Computed values

According to r2SCAN, an H on metal at an O vacancy holding one H (charge -1; with two electrons trapped on metals) in amorphous In-Ga-Zn oxide (In:Ga:Zn = 1:4:1) (remark: such values missed their lab check, which had only other elements; a learned potential made the glass; some sites may ionize in a larger cell; some sites include a lasting rearrangement of the glass; most sites are probably less stable than at charge +1) has a size of the quadrupole coupling C_Q of ²H (mean over the 5 sites where it's bonded to 1 Ga and 1 Zn) of 0.069 MHz. At the r2SCAN level, a hydroxyl's H at interstitial H (charge -1; with two electrons trapped on metals) in a-InGaZnO (In:Ga:Zn = 2:1:1) (remark: such values missed their lab check, which had only other elements; a learned potential made the glass; most sites may ionize in a larger cell; some sites aren't minima in HSE06; most sites include a lasting rearrangement of the glass; most sites are probably less stable than at charge +1) shows a size of the quadrupole coupling C_Q of ²H (mean over 33 sites) of 0.239 MHz, a size of the quadrupole coupling C_Q of ²H (lowest of 33 sites) of 0.095 MHz, a size of the quadrupole coupling C_Q of ²H (highest of 33 sites) of 0.300 MHz, a scatter (1σ) of the size of the quadrupole coupling C_Q of ²H (over 33 sites) of 0.049 MHz and a size of the quadrupole coupling C_Q of ²H (mean over the 6 sites where its O is bonded to 2 In and 1 Zn) of 0.254 MHz. According to HSE06 on r2SCAN geometries, an H on metal at an O vacancy holding one H (charge +1) in amorphous indium gallium oxide with an atomic In:Ga ratio of 3:1 (remark: such values missed their lab check, which had only other elements; a learned potential made the glass; some sites aren't minima in HSE06; some sites include a lasting rearrangement of the glass) has a size of the quadrupole coupling C_Q of ²H (mean over the 6 sites where it's bonded to 1 In and 1 Ga) of 0.067 MHz. According to r2SCAN, an H on metal at an O vacancy holding one H (charge -1; with two electrons trapped on metals) in InGaZnO₄ (amorphous, low density, 5.24 g/cm³) (remark: such values missed their lab check, which had only other elements; a learned potential made the glass; some sites may ionize in a larger cell; some sites include a lasting rearrangement of the glass; most sites are probably less stable than at charge +1) has a size of the quadrupole coupling C_Q of ²H (mean over the 7 sites where it's bonded to 1 In and 1 Zn) of 0.060 MHz and a size of the quadrupole coupling C_Q of ²H (mean over the 3 sites where it's bonded to 2 Zn) of 0.068 MHz. At the LAK on r2SCAN geometries level, a hydroxyl's H at an O vacancy holding two H (charge +2) in amorphous In-Ga oxide (In:Ga = 1:2) (remark: such values missed their lab check, which had only other elements; a learned potential made the glass; some sites aren't minima in HSE06; some sites include a lasting rearrangement of the glass) shows a size of the quadrupole coupling C_Q of ²H (mean over 8 sites) of 0.245 MHz, a size of the quadrupole coupling C_Q of ²H (lowest of 8 sites) of 0.187 MHz, a size of the quadrupole coupling C_Q of ²H (highest of 8 sites) of 0.283 MHz and a scatter (1σ) of the size of the quadrupole coupling C_Q of ²H (over 8 sites) of 0.035 MHz. At the LAK on r2SCAN geometries level, a hydroxyl's H at interstitial H (charge -1; with two electrons trapped on metals) in a-InGaZnO (In:Ga:Zn = 1:3:6) (remark: such values missed their lab check, which had only other elements; a learned potential made the glass; some sites may ionize in a larger cell; some sites include a lasting rearrangement of the glass; most sites are probably less stable than at charge +1) shows a size of the quadrupole coupling C_Q of ²H (mean over the 3 sites where its O is bonded to 1 In and 2 Zn) of 0.243 MHz, a size of the quadrupole coupling C_Q of ²H (mean over the 4 sites where its O is bonded to 2 Zn) of 0.255 MHz and a size of the quadrupole coupling C_Q of ²H (mean over the 4 sites where its O is bonded to 3 Zn) of 0.260 MHz. At the HSE06 on r2SCAN geometries level, a hydroxyl's H at interstitial H (charge +1) in amorphous indium gallium oxide with an atomic In:Ga ratio of 2:1 (remark: such values missed their lab check, which had only other elements; a learned potential made the glass; some sites include a lasting rearrangement of the glass) shows a size of the quadrupole coupling C_Q of ²H (mean over the 11 sites where its O is bonded to 3 In) of 0.211 MHz, a size of the quadrupole coupling C_Q of ²H (mean over the 3 sites where its O is bonded to 1 In and 1 Ga) of 0.216 MHz and a size of the quadrupole coupling C_Q of ²H (mean over the 7 sites where its O is bonded to 1 In and 2 Ga) of 0.207 MHz. At the LAK on r2SCAN geometries level, an H on metal at an O vacancy holding one H (charge -1; with two electrons trapped on metals) in amorphous Ga-Zn oxide (Ga:Zn = 1:2) (remark: such values missed their lab check, which had only other elements; a learned potential made the glass; some sites may ionize in a larger cell; some sites include a lasting rearrangement of the glass; most sites are probably less stable than at charge +1) shows a size of the quadrupole coupling C_Q of ²H (mean over the 3 sites where it's bonded to 1 Zn) of 0.073 MHz and a size of the quadrupole coupling C_Q of ²H (mean over the 9 sites where it's bonded to 2 Zn) of 0.058 MHz.